| crystal | space group | method | long-wavelength limit of the optical refractive index n∞ | high-frequency dielectric constant | n(589 nm) | long-wavelength birefringence | refractive-index anisotropy at 589 nm | Abbe no. |
|---|---|---|---|---|---|---|---|---|
| Ba5Yb8Zn4O21 | I4/m | r2SCAN shifted to the HSE06 gap | 1.92 | 3.69 | 1.95 | 0.009 | 0.013 | 41 |